Compound	Space group	System	experiment	Theory	Remark	Result
copper phosphide (CuP3)	R3m, rhombohedral	spin polarisation off	-	r2SCAN+rVV10	-	formation energy from the elements 0.10 eV atom⁻¹
SbB3O6	C2, monoclinic	-	-	diffusion Monte Carlo on cohesion (with LDA's fixed nodes)	-	E_coh (DMC) 6.04 eV atom⁻¹
CuFe2O2F4	P42/mnm, tetragonal	-	-	r2SCAN+U	-	maximum local moment m_max 3.94 μ_B; magnetic polarization J 0.00 T; lowest energy among non-FM spin configurations, referenced to FM -103 meV per magnetic atom
intermetallic CuZnIn	Imma, orthorhombic	-	-	r2SCAN+rVV10	-	bulk elastic modulus 95 GPa
copper magnesium chromium telluride (CuMgCrTe3)	Pmmm, orthorhombic	-	-	r2SCAN+rVV10	-	formation energy from the elements -0.33 eV atom⁻¹
manganese aluminum vanadium oxide (Mn6AlVO16)	Fmmm, orthorhombic	-	-	r2SCAN+U	-	shear modulus G 124 GPa; Young's modulus E 320 GPa
orthorhombic LaBO3	-	-	-	DD-r2SCANH with spin-orbit coupling	-	DD-r²SCANH direct–fundamental gap difference Eg,dir − Eg 0.04 eV
Ni2Pd11InTe4	P4/mmm	-	-	GGA-PBEsol	-	magnetic moment 0.00 μB per atom
SrB2O3(OH)2	P21/c	-	-	optB86b-vdW	-	ρ_calc 3.59 g/cm³; signed distance to the hull of all other phases (positive above) 28 meV per atom
vanadium molybdenum oxide (V2MoO5)	Cc, monoclinic	-	-	r2SCAN+U	-	calculated Eg 0.85 eV
silver ruthenium chloride (Ag3RuCl6)	C2, monoclinic	-	-	r2SCAN+rVV10	-	magnetic moment 0.00 μB per atom
barium zinc oxide (BaZnO)	Cmcm, orthorhombic	-	-	r²SCAN	-	ρ_calc 5.90 g/cm³; signed distance to the hull of all other phases (positive above) 188 meV per atom; cohesive energy per atom 3.80 eV atom⁻¹; D(EF) 0.18 per eV per atom
CaIrO3F	Pc, monoclinic	-	-	r²SCAN	-	magnetic moment 0.00 μB per atom
ZrB3	P-31m	-	-	r²SCAN	-	V/N 9.7 A^3/atom
AlPO4	P21, monoclinic	-	AlPO4 (phase not stated): optical gap 8.1 eV	DD-r2SCANH	-	calculated Eg 10.62 eV
bismuth zinc zirconium oxide (Bi2ZnZrO6)	P21/c, monoclinic	-	-	r2SCAN+rVV10	-	ρ_calc 8.21 g/cm³; signed distance to the hull of all other phases (positive above) 69 meV per atom; cohesive energy per atom 5.06 eV atom⁻¹
Ti9N	R-3m	-	-	r²SCAN	the magnetic order is undecided	maximum local moment m_max 0.58 μ_B; magnetic polarization J 0.00 T; abs(P(EF)) 0.00 %; lowest energy among non-FM spin configurations, referenced to FM -3 meV per magnetic atom
HBO2	Pca21, orthorhombic	-	-	r²SCAN	-	shear modulus G 91 GPa; Young's modulus E 197 GPa
intermetallic MnIr3	Pm-3m, cubic	-	-	r²SCAN	-	spin-spiral stabilization energy relative to the most stable collinear configuration 0.0 meV per magnetic atom; magnitude of the spin-spiral wave vector q 0 ° per nm; angular deviation δθ from collinearity for the nearest twisted spin pair in the magnetic spiral 0.00 degrees; relative reduction in the energy cost of a spin twist due to competing magnetic couplings 85 %
sodium radium phosphide (NaRaP)	P63/mmc, hexagonal	type: half-Heusler	-	the RPA on a second structure type (on r2SCAN's orbitals)	-	RPA relative energy of the half-Heusler phase 29 meV per atom; abs(E_RPA − E_RPA(half-Heusler)) 29 meV per atom
europium dysprosium silicide (Eu3Dy2Si3)	P63/mcm, hexagonal	-	-	r²SCAN	-	formation energy from the elements -0.61 eV atom⁻¹
lutetium cobalt carbide (LuCoC)	P21/c, monoclinic	(101) surface, spin polarisation off	-	r²SCAN	-	surface energy 1.58 J/m²
K2Zn7Po4	P-1, triclinic	spin polarisation off	-	r²SCAN	-	calculated smallest direct gap 0.34 eV
RuIrO5	P21	-	-	r2SCAN+rVV10	-	ρ_calc 7.96 g/cm³; signed distance to the hull of all other phases (positive above) 81 meV per atom; cohesive energy per atom 4.97 eV atom⁻¹; D(EF) 0.37 per eV per atom